DFT results

When trigonal Br1 I6 Ta3 Te1 in P3m1, no. 156 is calculated with the study of doping limits (r2SCAN+rVV10, against HSE06's band edges), the n-type doping limit below the conduction band minimum is 0.02 eV and the p-type doping limit above the VBM is -0.12 eV. When the Pd_Si defect in wurtzite SiC is calculated with the study of a defect (r2SCAN, against HSE06's band edges), the mid-gap defect formation energy in the most favourable chemical-potential limit is 5.67 eV. When a (001) slab of tetragonal Au4 Cd2 Sr1 in I4/mmm, no. 139 is calculated with DFT-r2SCAN, the work function φ is 4.03 eV. When orthorhombic Au1 Ba1 Ge3 Sr1 in Fmmm, no. 69 is calculated with DFT-r2SCAN, the net magnetization is 0.00 μ_B/atom.